Calculated properties

Q: What does PET-OMat-S (machine-learned potential) give for the Ge1 Si5 W3(010) surface (Fmm2) (20.5 Å film)?
A: The E_surf is 2.02 J/m^2.

Task: estimate the PBE+D3(BJ) result for Bi4 S5 Sb4 Se6 Te1 (Pm).
Answer: atomic volume 26.6 Å^3/atom

Task: estimate the LDA result for a neutral oxygen monovacancy (V_O) (site 4 of 8) in Al3 Ga1 O8 Zn2 (Cm) (28-atom cell).
Answer: calculated largest energy gap near the Fermi level 2.246 eV and calculated HOMO-LUMO gap 2.246 eV

Q: What does r2SCAN+D3(BJ) give for neutral antisite iodine on the bismuth sublattice (I_Bi) in demicheleite-(I) (BiSI) (24-atom cell)?
A: The calculated largest energy gap near the Fermi level is 1.299 eV and the calculated HOMO-LUMO gap is 1.299 eV.
Measurements on undoped BiSI (Pnma) find an optical gap of 1.64 eV (optical absorption).